First-principles data

[PBEsol on HSE06 bands with spin–orbit coupling] 3R-molybdenum(IV) selenide, electron carriers (remark: The mobility isn't shown to be converged with the carriers' mesh of wavevectors; The power factor isn't converged with the carriers' mesh of wavevectors): carrier drift mobility in the a direction at room temperature = 290 cm²/Vs, μ_drift (∥ c, 300 K) = 380 cm²/Vs
[PBEsol on HSE06 bands] 3R-copper scandium oxide, electron carriers (remark: The mobility isn't shown to be converged with the carriers' mesh of wavevectors; The power factor isn't converged with the carriers' mesh of wavevectors): μ_drift (300 K) = 79 cm²/Vs, weighted mobility μ_w at room temperature = 190 cm²/Vs, carrier diffusion coefficient at room temperature = 2.0 cm²/s, transport relaxation time τ at room temperature = 32 fs, m*_cond(300 K) = 0.71 m_e, total DOS mass m_d* at room temperature = 1.8 m_e
[PBEsol on HSE06 bands with spin–orbit coupling] MgGeP2 in I-42d, electrons: μ_drift (300 K) = 480 cm²/Vs, weighted mobility μ_w at room temperature = 110 cm²/Vs, carrier diffusion coefficient at room temperature = 12 cm²/s, transport relaxation time τ at room temperature = 100 fs, acoustic phonon contribution to resistivity (to the nearest 5%) = 15, m*_cond(300 K) = 0.38 m_e
[PBEsol on HSE06 bands with spin–orbit coupling] 2H-SnS2 in P-3m1, holes: carrier drift mobility in the a direction at room temperature = 2.5 cm²/Vs, μ_drift (∥ c, 300 K) = 14 cm²/Vs
[PBEsol on HSE06 bands] β-indium(II) selenide, electron carriers: μ_drift (300 K) = 1100 cm²/Vs, weighted mobility μ_w at room temperature = 49 cm²/Vs, carrier diffusion coefficient at room temperature = 28 cm²/s, transport relaxation time τ at room temperature = 83 fs, acoustic phonon contribution to resistivity (to the nearest 5%) = 5, m*_cond(300 K) = 0.14 m_e
[PBEsol on HSE06 bands] Al₈SbAs₇ in F4̄3m, cubic, electron carriers: μ_drift (300 K) = 760 cm²/Vs, weighted mobility μ_w at room temperature = 100 cm²/Vs, carrier diffusion coefficient at room temperature = 20 cm²/s, transport relaxation time τ at room temperature = 120 fs, acoustic phonon contribution to resistivity (to the nearest 5%) = 5, m*_cond(300 K) = 0.29 m_e
[PBEsol on HSE06 bands] Sn3GeO8 in Immm, electrons: μ_drift (300 K) = 370 cm²/Vs, weighted mobility μ_w at room temperature = 42 cm²/Vs, carrier diffusion coefficient at room temperature = 9.6 cm²/s, transport relaxation time τ at room temperature = 50 fs, acoustic phonon contribution to resistivity (to the nearest 5%) = 0.00, m*_cond(300 K) = 0.24 m_e
[PBEsol on HSE06 bands with spin–orbit coupling] gallium aluminum nitride (GaAl₃N₄) in Cm, monoclinic, holes: μ_drift (300 K) = 65 cm²/Vs, weighted mobility μ_w at room temperature = 160 cm²/Vs, carrier diffusion coefficient at room temperature = 1.7 cm²/s, transport relaxation time τ at room temperature = 45 fs, acoustic phonon contribution to resistivity (to the nearest 5%) = 40, m*_cond(300 K) = 1.2 m_e
[PBEsol on HSE06 bands] delafossite AgAlO2 in R-3m, electrons: carrier drift mobility in the a direction at room temperature = 82 cm²/Vs, μ_drift (∥ c, 300 K) = 240 cm²/Vs
[PBEsol on HSE06 bands] ZrMo2O8 in C2/m, holes (remark: The mobility isn't shown to be converged with the carriers' mesh of wavevectors; At their thermal speed the carriers would travel less than 0.5 nm between collisions, so transport in bands, which the calculation assumes, doesn't hold): μ_drift (300 K) = 3.7 cm²/Vs, weighted mobility μ_w at room temperature = 29 cm²/Vs, carrier diffusion coefficient at room temperature = 0.096 cm²/s, transport relaxation time τ at room temperature = 5.8 fs, m*_cond(300 K) = 2.8 m_e, total DOS mass m_d* at room temperature = 4.0 m_e
[PBEsol on HSE06 bands] indium gallium nitride (InGaN₂) in Pmc2₁, orthorhombic, electron carriers: μ_drift (300 K) = 2600 cm²/Vs, weighted mobility μ_w at room temperature = 130 cm²/Vs, carrier diffusion coefficient at room temperature = 67 cm²/s, transport relaxation time τ at room temperature = 220 fs, acoustic phonon contribution to resistivity (to the nearest 5%) = 20, m*_cond(300 K) = 0.14 m_e
[PBEsol on HSE06 bands with spin–orbit coupling] β-dimagnesium silicide, holes (remark: The mobility isn't shown to be converged with the carriers' mesh of wavevectors; The power factor isn't converged with the carriers' mesh of wavevectors): μ_drift (300 K) = 190 cm²/Vs, weighted mobility μ_w at room temperature = 320 cm²/Vs, carrier diffusion coefficient at room temperature = 4.9 cm²/s, transport relaxation time τ at room temperature = 45 fs, m*_cond(300 K) = 0.41 m_e, total DOS mass m_d* at room temperature = 1.4 m_e
[PBEsol on HSE06 bands] magnesium zinc selenide (MgZn₃Se₄) in P4̄3m, cubic, electron carriers: μ_drift (300 K) = 570 cm²/Vs, weighted mobility μ_w at room temperature = 34 cm²/Vs, carrier diffusion coefficient at room temperature = 15 cm²/s, transport relaxation time τ at room temperature = 52 fs, acoustic phonon contribution to resistivity (to the nearest 5%) = 0.00, m*_cond(300 K) = 0.16 m_e
[PBEsol on HSE06 bands] CuAu-ordered InGaP2 in P-4m2, electrons: μ_drift (300 K) = 2900 cm²/Vs, weighted mobility μ_w at room temperature = 120 cm²/Vs, carrier diffusion coefficient at room temperature = 75 cm²/s, transport relaxation time τ at room temperature = 210 fs, acoustic phonon contribution to resistivity (to the nearest 5%) = 5, m*_cond(300 K) = 0.13 m_e
[PBEsol on HSE06 bands with spin–orbit coupling] rhombohedral dibismuth triselenide, electron carriers (remark: The mobility isn't shown to be converged with the carriers' mesh of wavevectors): μ_drift (300 K) = 910 cm²/Vs, weighted mobility μ_w at room temperature = 69 cm²/Vs, carrier diffusion coefficient at room temperature = 24 cm²/s, transport relaxation time τ at room temperature = 72 fs, m*_cond(300 K) = 0.14 m_e, total DOS mass m_d* at room temperature = 0.18 m_e
[PBEsol on HSE06 bands with spin–orbit coupling] AlSb in F-43m, electrons (remark: The power factor isn't converged with the carriers' mesh of wavevectors): μ_drift (300 K) = 380 cm²/Vs, weighted mobility μ_w at room temperature = 590 cm²/Vs, carrier diffusion coefficient at room temperature = 9.8 cm²/s, transport relaxation time τ at room temperature = 76 fs, acoustic phonon contribution to resistivity (to the nearest 5%) = 35, m*_cond(300 K) = 0.35 m_e
[PBEsol on HSE06 bands with spin–orbit coupling] magnesium zinc oxide (MgZnO₂) in Pmc2₁, orthorhombic, holes: carrier drift mobility in the a direction at room temperature = 9.8 cm²/Vs, drift mobility along the b axis at room temperature = 1.5 cm²/Vs, μ_drift (∥ c, 300 K) = 4.3 cm²/Vs
[PBEsol on HSE06 bands] beta-GaS in P63/mmc, electrons: carrier drift mobility in the a direction at room temperature = 52 cm²/Vs, μ_drift (∥ c, 300 K) = 22 cm²/Vs
[PBEsol on HSE06 bands] 2H delafossite YCuO₂, electron carriers: μ_drift (300 K) = 36 cm²/Vs, weighted mobility μ_w at room temperature = 85 cm²/Vs, carrier diffusion coefficient at room temperature = 0.93 cm²/s, transport relaxation time τ at room temperature = 16 fs, acoustic phonon contribution to resistivity (to the nearest 5%) = 10, m*_cond(300 K) = 0.79 m_e
[PBEsol on HSE06 bands with spin–orbit coupling] 2H-zinc monosulfide, holes: μ_drift (300 K) = 39 cm²/Vs, weighted mobility μ_w at room temperature = 46 cm²/Vs, carrier diffusion coefficient at room temperature = 1.0 cm²/s, transport relaxation time τ at room temperature = 26 fs, acoustic phonon contribution to resistivity (to the nearest 5%) = 10, m*_cond(300 K) = 1.2 m_e
[PBEsol on HSE06 bands] delafossite LaCuO₂, electron carriers (remark: Along at least one direction, the mobility isn't converged; The power factor isn't converged with the carriers' mesh of wavevectors): carrier drift mobility in the a direction at room temperature = 37 cm²/Vs, μ_drift (∥ c, 300 K) = 25 cm²/Vs
[PBEsol on HSE06 bands with spin–orbit coupling] zinc-blende aluminum monophosphide in F4̄3m, cubic, holes (remark: The power factor isn't converged with the carriers' mesh of wavevectors): μ_drift (300 K) = 110 cm²/Vs, weighted mobility μ_w at room temperature = 210 cm²/Vs, carrier diffusion coefficient at room temperature = 2.8 cm²/s, transport relaxation time τ at room temperature = 42 fs, acoustic phonon contribution to resistivity (to the nearest 5%) = 35, m*_cond(300 K) = 0.69 m_e
[PBEsol on HSE06 bands with spin–orbit coupling] stibnite Sb2S3 in Pnma, electrons: carrier drift mobility in the a direction at room temperature = 7.4 cm²/Vs, drift mobility along the b axis at room temperature = 73 cm²/Vs, μ_drift (∥ c, 300 K) = 13 cm²/Vs
[PBEsol on HSE06 bands with spin–orbit coupling] Zn₄Te₃Se in P4̄3m, cubic, electron carriers: μ_drift (300 K) = 920 cm²/Vs, weighted mobility μ_w at room temperature = 51 cm²/Vs, carrier diffusion coefficient at room temperature = 24 cm²/s, transport relaxation time τ at room temperature = 79 fs, acoustic phonon contribution to resistivity (to the nearest 5%) = 0.00, m*_cond(300 K) = 0.15 m_e
[PBEsol on HSE06 bands] zirconium(IV) oxide in P4₂/nmc, tetragonal, electron carriers: carrier drift mobility in the a direction at room temperature = 41 cm²/Vs, μ_drift (∥ c, 300 K) = 19 cm²/Vs
[PBEsol on HSE06 bands] 6H-carborundum, electron carriers: μ_drift (300 K) = 430 cm²/Vs, weighted mobility μ_w at room temperature = 980 cm²/Vs, carrier diffusion coefficient at room temperature = 11 cm²/s, transport relaxation time τ at room temperature = 120 fs, acoustic phonon contribution to resistivity (to the nearest 5%) = 20, m*_cond(300 K) = 0.51 m_e
[PBEsol on HSE06 bands] magnesium tetraboride in Pnma, orthorhombic, electron carriers (remark: The mobility isn't shown to be converged with the carriers' mesh of wavevectors; The power factor isn't converged with the carriers' mesh of wavevectors): carrier drift mobility in the a direction at room temperature = 29 cm²/Vs, drift mobility along the b axis at room temperature = 170 cm²/Vs, μ_drift (∥ c, 300 K) = 80 cm²/Vs
[PBEsol on HSE06 bands] lithium niobite (LiNbO₂), holes: μ_drift (300 K) = 110 cm²/Vs, weighted mobility μ_w at room temperature = 74 cm²/Vs, carrier diffusion coefficient at room temperature = 2.8 cm²/s, transport relaxation time τ at room temperature = 43 fs, acoustic phonon contribution to resistivity (to the nearest 5%) = 5, m*_cond(300 K) = 0.68 m_e
[PBEsol on HSE06 bands with spin–orbit coupling] hafnium zirconate in P2₁, monoclinic, electron carriers (remark: Along at least one direction, the mobility isn't converged): carrier drift mobility in the a direction at room temperature = 5.7 cm²/Vs, drift mobility along the b axis at room temperature = 7.6 cm²/Vs, μ_drift (∥ c, 300 K) = 3.4 cm²/Vs
[PBEsol on HSE06 bands] α-aluminum(III) oxide in R3̄c, rhombohedral, electron carriers: carrier drift mobility in the a direction at room temperature = 390 cm²/Vs, μ_drift (∥ c, 300 K) = 340 cm²/Vs
[PBEsol on HSE06 bands with spin–orbit coupling] B20 ruthenium monosilicide, electron carriers: μ_drift (300 K) = 9.1 cm²/Vs, weighted mobility μ_w at room temperature = 540 cm²/Vs, carrier diffusion coefficient at room temperature = 0.24 cm²/s, transport relaxation time τ at room temperature = 11 fs, acoustic phonon contribution to resistivity (to the nearest 5%) = 30, m*_cond(300 K) = 2.1 m_e
[PBEsol on HSE06 bands with spin–orbit coupling] Mg₄Te₃Se in P4̄m2, tetragonal, electron carriers: carrier drift mobility in the a direction at room temperature = 320 cm²/Vs, μ_drift (∥ c, 300 K) = 320 cm²/Vs